Pd₂Si in Pnma, substitutional Au impurity at the Pd site (4-fold site), 1-in-16 replacement / r2SCAN / substitution energy: 1.4 eV
CdZn₂Se₃ in P3m1, substitutional Te impurity at the Se site (next to 4 Zn), 1-in-12 replacement / PBE0 / theoretical largest eigenvalue gap in the neighborhood of the Fermi level: 2.409 eV / theoretical ε(lowest unoccupied) − ε(highest occupied): 2.409 eV
Mo₂C(112̄0) slab in P3̄m1, film 6.1 angstroms in thickness / PBE / surface energy per unit area: 3.0 J/m2
ordered Si₀.₅Ge₀.₅ in P3m1, neutral Ge vacancy (site 1 of 4), supercell of 32 atoms, under germanium-rich conditions / MACE-MPA-0 (machine-learned potential) / formation energy: 2.2 eV
L11 NiCu in R-3m, (11-20) surface, 5.0 Å film / PBE / DOS within ~0.2 eV of EF: 1.243 states/eV per atom / spin polarization around the Fermi energy: -64.61 % / largest local magnetic moment (spin contribution): 0.490 μB
delta′-NbN(112̄0) slab, film 7.4 angstroms in thickness / PBEsol / surface energy per unit area: 2.9 J/m2
CrB₄(110) slab in Immm, film 4.8 angstroms in thickness / BLYP (remark: doubtful) / work function: 4.8 eV
ordered Ga₀.₂Al₀.₈As in Imm2 / PET-OMat-S (machine-learned potential) / isotropic shear modulus μ (Hill approximation): 39.80 GPa / aggregate Young's modulus Y (VRH): 99.22 GPa / Voigt-Reuss-Hill Poisson ratio ν_VRH: 0.246 / Vickers hardness (empirical model): 6.010 GPa / longitudinal wave velocity of the polycrystalline aggregate: 5.517 km/s / vt (polycrystal): 3.200 km/s